crystal & space group & system & theory & remark & result \\
\hline
ordered ZnTe$_{0.75}$Se$_{0.25}$ & No. 215 & (110) facet & band alignment (HSE06, as a correction to r²SCAN+rVV10) & - & lowest energy barrier for charge injection from rutile-phase TiO$_{2}$ with the HSE06 hybrid functional -2.61 eV; VBO relative to rutile TiO$_{2}$ (HSE06, positive for a VBM below that of the rutile) -2.61 eV; HSE06 electron injection barrier from rutile TiO$_{2}$ at the most stable facet 1.37 eV \\
Ca4Ta6O19 & I23 & (100) surface & band alignment (HSE06, as a correction to r²SCAN+rVV10) & about 1.0 eV less on a face of like energy & lowest energy barrier for charge injection from rutile-phase TiO$_{2}$ with the HSE06 hybrid functional 0.28 eV; VBO relative to rutile TiO$_{2}$ (HSE06, positive for a VBM below that of the rutile) 0.28 eV \\